Simulation summary

compound & method & remark & energy of the defect at the boundary minus that of the same defect in bulk RhAl [eV] \\
\hline
Rh self-interstitial atom diffusing along the Σ5 (310) symmetric [001] tilt grain boundary in RhAl with the CsCl structure & r²SCAN & not checked against measurements & -6.65 \\